ωB97M-V/C-PCM//B3LYP-D4 predicts that the oxidation of the Si-Si bond in the silicon cluster model Si(OH)₃-SiH₂F by H₂O₂ in aqueous solution (stepwise oxidative pathway, 1 M etchant, 3 added explicit waters) (remark: this method missed its lab check) has a Gibbs energy barrier at 25 °C (largest rise from the reactants or any minimum reached first) of 66.4 kJ/mol and a log10 of the Eyring rate per bond in s⁻¹ (25 °C, 1 mol/L of etchant) of 1.2.
rev-vdW-DF2 gives Cp2Mg on the clean Al(111) surface (0.91 intact molecules per nm²) (remark: the same calculation in r2SCAN+rVV10 missed its lab check) an adsorption energy (negative if bound) of -0.57 eV.
r2SCAN+rVV10 gives an isolated Ag adatom on the bare GaAs(110) surface (remark: this method missed its lab check on barriers) a hopping diffusion barrier in the second easiest direction of 0.879 eV.
r2SCAN+rVV10//rev-vdW-DF2 gives H₂ on Si-precovered (14.8 nm⁻²), Si-terminated Mo₃Si(110) (1.35 nm² surface supercell) (remark: the same calculation in rev-vdW-DF2 missed its lab check on clean surfaces; the layer has a lower arrangement that the search missed; it binds differently on the clean surface) a change in adsorption energy from the clean surface (positive if weaker) of 0.38 eV.
PBEsol with spin-orbit coupling gives Al₂S₂Se quintuple layer of α-In₂Se₃ type (Se-Al-S-Al-S from the top) (reversed form (fourfold metal above) on the polar form's lattice, polar form being the one with its fourfold metal below) (remark: not checked against measurements) a valence band maximum relative to the vacuum above (at 0.23 of the way from Γ to M) of -5.190 eV and a conduction band minimum relative to the vacuum above (at M) of -2.899 eV.
r2SCAN+rVV10 predicts that initially bare In0.5Ga0.5As(110), after adsorbing 2.7 Cl per nm² (1.46 nm² cell) (remark: a rebuilt layer, which a real surface needn't reach; the alloy is an ordered stand-in) has a mean Bader charge before the modification (lifted surface In bonded to 2 Cl of the added atoms) of 0.74 e, a mean Bader charge after the modification (lifted surface In bonded to 2 Cl of the added atoms) of 1.18 e, a mean length of the intact back bonds to As before the modification (lifted surface In bonded to 2 Cl of the added atoms) of 2.603 Å and a mean length of the intact back bonds to As after the modification (lifted surface In bonded to 2 Cl of the added atoms) of 2.652 Å.
rev-vdW-DF2//r2SCAN+rVV10 gives the reaction Ag(py)* + Cl* → Ag vacancy + AgCl(py)(g) (py = pyridine) at a top Ag atom (originally bonded to 4 Cl) on AgCl(100) facet (surface unit cell of 1.81 nm²) (remark: not checked against measurements; the whole slab distorted, so it may not be the real surface) a desorption energy of the etch product of 1.69 eV.
rev-vdW-DF2 predicts that an ordered monolayer of the phosphonic acid C12H27O3P (R-PO(OH)2 → RPO3H* + ½ H2, R = dodecyl) on unmodified copper (110) (surface density 3.19 molecules per nm², 2 in each cell) (remark: this kind of calculation missed its lab check; such tilts were far too large) has a mean tilt of the tails from the surface normal of 53.5 degrees.
r2SCAN+rVV10 gives wurtzite GaN with Mg on 16.7% of the cation sites and Hf on 16.7% of the cation sites ((0001) film at 0% biaxial strain, one quasi-random Ga32Mg8Hf8N48 cell) (remark: this method missed its lab check) an optical permittivity perpendicular to c of 5.57 and an optical permittivity along c of 5.76.
rev-vdW-DF2//r2SCAN+rVV10 gives a neutral S atom on Si's site in bromine-covered silicon (001) 2×1 surface (surface cell area 2.36 nm²) (remark: r2SCAN+rVV10 missed its lab check; includes a rearrangement of the surface; other bonds change too) a segregation energy from the ninth atomic layer to the top atomic layer (negative if favourable) of 0.02 eV.
r2SCAN+rVV10//rev-vdW-DF2 predicts that the reaction (CH₃)₃CNH₂* → CH₃C(CH₂)(CH₃)NH₂* + H* on Ru(0001) precovered with 1.3 hfac per nm² (1.59 nm² cell, hfac: hexafluoroacetylacetonate) (remark: the same calculation in rev-vdW-DF2 missed its lab check on clean surfaces' barriers) has an activation barrier from the adsorbed reactant of 0.52 eV.
ωB97M-V//r2SCAN+rVV10 gives the reaction Zr* + 4 F* + 2 CH3SH(g) → Zr vacancy + ZrF2(SCH3)2(g) + 2 HF(g) at a top Zr atom (originally bonded to 6 F; already out on the surface, 6.4 Å from its lattice site) on fluorinated (1̄11) facet of m-ZrO₂ carrying 18.0 F per square nanometre (rebuilt surface, 1.33 nm² simulation cell) (remark: r2SCAN+rVV10 missed its lab check on which materials etch; the surface has many rebuilt forms, and lower ones may exist; the surface is metastable, as it has a lower form) an overall reaction energy per atom removed of 4.49 eV.
hybrid DFT (HSE06) predicts that polar orthorhombic (Pca21) HfO2 with Mg on 6.25% of the cation sites and W on 6.25% of the cation sites (stress-free, one quasi-random Hf28Mg2W2O64 cell, single domain, axis 1 the long one and 3 along the polarization as counted from fluorite) (remark: not checked against measurements) has a piezoelectric constant e33 of -1.48 C/m², a piezoelectric constant e31 of -2.65 C/m², a piezoelectric constant e32 of -1.55 C/m², a piezoelectric constant e15 of -0.45 C/m² and a piezoelectric constant e24 of 0.51 C/m².
r2SCAN-D4 on a saddle from the learned potential OrbMol-v2 predicts that the gas-phase ligand exchange RuCl4 + Zn(C2H5)2 → Ru(C2H5)Cl3 + Zn(C2H5)Cl (remark: not checked against measurements; DFT didn't confirm this saddle; a ground state's spin is unsure) has a transition-state electronic energy relative to the separated reactants (singlet path) of -24.2 kJ/mol.
DD-PBE0 on HSE06 geometries gives the Ti–O complex (Ti_Si–Oᵢ) in 4H-SiC (P6₃mc) (4H polytype, charge -1, spin 1/2, on the quasi-cubic site of Si, about Cs symmetry, nucleus: Si with 4 C at 1.84 to 1.91 Å, 2.97 Å from the atom with the most spin, mean of 2 alike) (remark: this charge is never the stable one; sensitive to the k-mesh; rough, as it's sensitive to the k-mesh; the isotropic part lacks core polarization) an isotropic ²⁹Si hyperfine coupling a of -7.29 MHz and an axial ²⁹Si hyperfine coupling b (A∥ = a + 2b) of -2.05 MHz.
HSE06 on r2SCAN geometries gives an O atom (of a hydroxyl; neighbours Ga at 1.91 Å (which has 5 O), Ga at 1.91 Å (6 O); H at 0.971 Å; 0.97 Å from the defect) at interstitial H (charge +1; as a hydroxyl; nearest metals Ga at 2.3 Å, Ga at 2.4 Å, Ga at 2.7 Å, Ga at 2.9 Å and Ga at 3.1 Å) in a-GaZnO (Ga:Zn = 5:1) (remark: such values missed their lab check; a learned potential made the glass; the sign means little, as η is near 1) a quadrupole coupling C_Q of ¹⁷O of 7.26 MHz and a field-gradient asymmetry η of 0.73.
DFT (r2SCAN) predicts that CoSi₂ (Fm3̄m) (fluorite, sheared on the (110) plane in the [001] direction, all other stresses relaxed to zero) (remark: past the first instability in r2SCAN) has a stiffness of the softest long-wavelength acoustic wave (at 14% shear strain) of 7.8 GPa.
HSE06-D3(BJ)//r2SCAN+rVV10 predicts that the ligand transfer F* + BBr3 → Br* + BFBr2, which hands Br to a top Zn atom (originally bonded to 5 F) on ZnF₂(110) facet (surface unit cell of 1.65 nm²) (remark: not checked against measurements; the product has a lower form) has a reaction energy (from the most strongly bound state found to the separated products) of 1.43 eV.
DFT (PBEsol) predicts that the band of the Si-O stretch of OH bonded to Si (mixed with the bend of OH bonded to Si; the lower in wavenumber of 2 such; one mode per cell) at the reacting site after the step Hf-O-H* + SiH3(NiPr2) → Hf-O-SiH3* + HNiPr2 (earlier: HfCl4 binds at O-H and loses Cl as HCl, then H2O replaces the grafted group's Cl with OH, releasing HCl (three times)) on SiO₂(101) (α-cristobalite, 4.9 single silanols/nm²) (1.6 nm² supercell) (remark: the product may have lower forms) has a mean length of the stretching bonds of 1.621 Å.
LAK with a full core hole on r2SCAN geometries predicts that an O atom (neighbours Ga at 1.84 Å (which has 5 O), Ga at 1.87 Å (5 O), In at 2.09 Å (4 O)) in low-density non-crystalline InGaZnO₄ (mass density 4.75 g/cm³) (pristine structure from quench run 7, 1 eV line broadening, absolute energy scale set by the measured peak of ZnO) (remark: not checked against measurements; a learned potential made the glass) has a peak cross-section of the O K-edge absorption (1st of 3 peaks) of 1.11 Mb, a peak cross-section of the O K-edge absorption (2nd of 3 peaks) of 0.72 Mb and a peak cross-section of the O K-edge absorption (3rd of 3 peaks) of 0.55 Mb.
LAK ΔSCF on r2SCAN geometries predicts that an O atom (neighbours Ga at 1.91 Å (which has 4 O), Ga at 1.98 Å (5 O), In at 2.27 Å (6 O), In at 2.40 Å (3 O); 2.51 Å from the defect) at an O vacancy with one H 2.6 Å away (charge -1; as H on metal; the missing O was bonded to 2 In and 1 Ga; the metals nearest to the vacant site are In at 1.4 Å, In at 1.9 Å, Ga at 2.2 Å, In at 3.4 Å and In at 3.4 Å) in a-InGaO (In:Ga = 2:1) (remark: not checked against measurements; a learned potential made the glass; metals trap two of the electrons, and in HSE06 such forms are almost never as stable as charge +1; without the cell's charged background, about 0.2 eV higher per unit of positive charge) has a core-level O 1s binding-energy shift (relative to its element's mean in the defect-free film) of 0.28 eV.
DFT (r2SCAN) gives Y diffusion via vacancies in NiSi₂ (Fm3̄m) (occupying the Ni lattice site, associated with a missing Ni atom) (remark: not checked against measurements; activation energies built on it missed their lab check) a migration barrier (in all three dimensions) of 3.61 eV and a top of the highest hop in which the guest moves (above the lowest guest-vacancy pair) of 3.61 eV.
DD-r2SCAN + one-dimensional multiphonon theory with HSE06 coupling gives Os replacing Sn (Os_Sn) in cassiterite (SnO₂) (μ_tot(q = +2) = 0 μB, μ_tot(q = +1) = 1 μB, q = +1 in a metastable atomic configuration) (remark: a lower electronic state was found; other routes probably dominate; depends on where the coupling is taken; such values missed their lab check badly, and real capture can be far faster) a direct multiphonon capture cross-section at 300 K (electron capture at charge +2) of 3.4e-24 cm².
r2SCAN+rVV10 predicts that a wurtzite Al₀.₆₇Sc₀.₃₃N(0001) film sandwiched between two Mo(110) electrodes under short-circuit boundary conditions (8 cation planes thick, ordered alloy with zigzag chains of the rarer cation, bcc Mo strained to fit the film, single domain, with In in place of all the outermost cations at its top interface, polarized toward the top interface, planes counted from the interface that the polarization points away from) (remark: not checked against measurements; an interface reacted) has a density of states at the Fermi level in cation plane 7 of 0.0075 per eV per cation and a density of states at the Fermi level in cation plane 8 of 0.083 per eV per cation.